Computed values

Crystal & System & Theory & Result \\
\hline
h-BN-like ZnO with 33.3% Cd substitution on the cation sublattice, layers constrained to be planar & fully relaxed, single Zn$_{32}$Cd$_{16}$O$_{48}$ SQS & r²SCAN+rVV10 & effective coordination number of Zn 4.2; mean bond length of Zn 2.031 Å; effective coordination number of Cd 4.8; mean bond length of Cd 2.225 Å; effective coordination number of O 4.2; mean bond length of O 2.083 Å \\
t-ZrO$_{2}$:Zn (P42/nmc) with 6.25% Zn on the cation sublattice and 3.12% charge-compensating V_O on the O sublattice & fully relaxed, single Zr$_{30}$Zn$_{2}$O$_{62}$ SQS & r²SCAN+rVV10 & effective coordination number of Zn 3.9; mean bond length of Zn 2.003 Å; effective coordination number of Zr 6.6; mean bond length of Zr 2.151 Å; effective coordination number of O 3.4; mean bond length of O 2.145 Å \\
magnesium-doped wurtzite ZnO (16.7% of cation sites) & (0001) thin film under 0% biaxial strain, one quasirandom Zn$_{40}$Mg$_{8}$O$_{48}$ supercell & r²SCAN+rVV10 & effective coordination number of Zn 4.0; mean bond length of Zn 1.969 Å; effective coordination number of Mg 4.0; mean bond length of Mg 1.959 Å; effective coordination number of O 4.0; mean bond length of O 1.967 Å \\
ZnO (wurtzite), Li content 4.17% and In content 4.17% of cation sites & fully relaxed, single Zn$_{44}$Li$_{2}$In$_{2}$O$_{48}$ SQS & r²SCAN+rVV10 & effective coordination number of Zn 4.0; mean bond length of Zn 1.966 Å; effective coordination number of Li 4.0; mean bond length of Li 1.968 Å; effective coordination number of In 4.0; mean bond length of In 2.058 Å \\
cadmium-doped wurtzite ZnO (4.17% of cation sites) & fully relaxed, single Zn$_{46}$Cd$_{2}$O$_{48}$ SQS & r²SCAN+rVV10 & effective coordination number of Zn 4.0; mean bond length of Zn 1.968 Å; effective coordination number of Cd 4.0; mean bond length of Cd 2.164 Å; effective coordination number of O 4.0; mean bond length of O 1.972 Å \\
rock salt Zn0.67Mg0.33O with Sr on 8.33% of the cation sites & stress-free, one quasi-random Zn28Mg16Sr4O48 cell & r²SCAN+rVV10 & effective coordination number of Zn 5.7; mean bond length of Zn 2.138 Å; effective coordination number of Mg 5.8; mean bond length of Mg 2.112 Å; effective coordination number of Sr 6.0; mean bond length of Sr 2.358 Å \\
wurtzite ZnO with Mg on 4.17% of the cation sites & stress-free, one quasi-random Zn46Mg2O48 cell & r²SCAN+rVV10 & effective coordination number of Zn 4.0; mean bond length of Zn 1.967 Å; effective coordination number of Mg 4.0; mean bond length of Mg 1.957 Å; effective coordination number of O 4.0; mean bond length of O 1.967 Å \\
cubic rocksalt (B1) ZnO with 4.17% calcium substitution on the cation sublattice & fully relaxed, single Zn$_{46}$Ca$_{2}$O$_{48}$ SQS & r²SCAN+rVV10 & effective coordination number of Zn 6.0; mean bond length of Zn 2.131 Å; effective coordination number of Ca 6.0; mean bond length of Ca 2.256 Å; effective coordination number of O 5.9; mean bond length of O 2.135 Å \\
zinc blende ZnO with Cd on 8.33% of the cation sites & stress-free, one quasi-random Zn44Cd4O48 cell & r²SCAN+rVV10 & effective coordination number of Zn 4.0; mean bond length of Zn 1.968 Å; effective coordination number of Cd 4.0; mean bond length of Cd 2.166 Å; effective coordination number of O 3.9; mean bond length of O 1.977 Å \\
Sr-doped zinc-blende ZnO (16.7% of cations replaced) & fully relaxed, single Zn$_{40}$Sr$_{8}$O$_{48}$ SQS & r²SCAN+rVV10 & effective coordination number of Zn 4.0; mean bond length of Zn 1.977 Å; effective coordination number of Sr 4.1; mean bond length of Sr 2.363 Å; effective coordination number of O 3.6; mean bond length of O 1.992 Å \\
Al$_{0.75}$Sc$_{0.25}$N (wurtzite), Zn content 8.33% and Zr content 8.33% of cation sites & fully relaxed, single Al$_{28}$Sc$_{12}$Zr$_{4}$Zn$_{4}$N$_{48}$ SQS & r²SCAN+rVV10 & effective coordination number of Zn 3.9; mean bond length of Zn 2.051 Å; effective coordination number of N 3.8; mean bond length of N 1.955 Å \\
Se-doped wurtzite ZnO (8.33% anion substitution) & Zn$_{48}$O$_{44}$Se$_{4}$ cell at its equilibrium lattice parameters & r²SCAN+rVV10 & effective coordination number of Zn 3.8; mean bond length of Zn 1.982 Å; effective coordination number of O 4.0; mean bond length of O 1.976 Å; effective coordination number of Se 4.3; mean bond length of Se 2.397 Å \\
wurtzite-phase ZnO with an uncompensated oxygen vacancy concentration of 6.25% of O sites & Zn$_{48}$O$_{45}$ cell at its equilibrium lattice parameters & r²SCAN+rVV10 & effective coordination number of Zn 3.7; mean bond length of Zn 1.968 Å; effective coordination number of O 4.0; mean bond length of O 1.967 Å \\
ZnO (wurtzite), Na content 4.17% and B content 4.17% of cation sites & fully relaxed, single Zn$_{44}$Na$_{2}$B$_{2}$O$_{48}$ SQS & r²SCAN+rVV10 & effective coordination number of Zn 3.9; mean bond length of Zn 1.964 Å; effective coordination number of Na 4.0; mean bond length of Na 2.177 Å; effective coordination number of B 4.0; mean bond length of B 1.519 Å \\
magnesium-doped wurtzite ZnO (33.3% of cation sites) & fully relaxed, single Zn$_{32}$Mg$_{16}$O$_{48}$ SQS & r²SCAN+rVV10 & effective coordination number of Zn 4.0; mean bond length of Zn 1.971 Å; effective coordination number of Mg 4.0; mean bond length of Mg 1.960 Å; effective coordination number of O 4.0; mean bond length of O 1.967 Å \\
h-BN-like ZnO with 8.33% Mg substitution on the cation sublattice, layers constrained to be planar & fully relaxed, single Zn$_{44}$Mg$_{4}$O$_{48}$ SQS & r²SCAN+rVV10 & effective coordination number of Zn 4.5; mean bond length of Zn 2.026 Å; effective coordination number of Mg 4.8; mean bond length of Mg 2.027 Å; effective coordination number of O 4.5; mean bond length of O 2.026 Å \\